LAK on r2SCAN geometries predicts that a Ga atom (bonded to 4 O; 2.81 Å from the defect) at interstitial H (charge -1; as a hydroxyl; nearest metals Zn at 2.6 Å, Ga at 2.7 Å, In at 2.7 Å, Zn at 2.8 Å and Ga at 2.8 Å) in amorphous InGaZnO4 (remark: such values missed their lab check; a learned potential made the glass; metals trap two of the electrons, and in HSE06 such forms are almost never as stable as charge +1) has a quadrupole interaction constant C_Q of the ⁷¹Ga nucleus of 17.2 MHz.